When a calcium atom occupying a hafnium site in non-crystalline O$_{66.67}$Hf$_{33.33}$ is calculated with HSE06 (remark: this method missed its lab check; a learned potential made the glass), the standard deviation over sites of the vertical charge transition level above the VBM, charge -1 to -2 is 0.20 eV. When a selenium atom occupying an aluminum site in non-crystalline Al$_{50}$N$_{50}$ is calculated with HSE06 (remark: this method missed its lab check in oxides; a learned potential made the glass; often inside a band), the standard deviation over sites of the vertical charge transition level above the VBM, charge 0 to +1 is 0.18 eV.